TM gives rhombohedral Mg₃HgSe₂Te₂ in R3m an electron band mass of 0.12 m₀.
r2SCAN meta-GGA gives Ag2LuGaSe2Te2 in C2 an electron band mass of 0.22 m₀.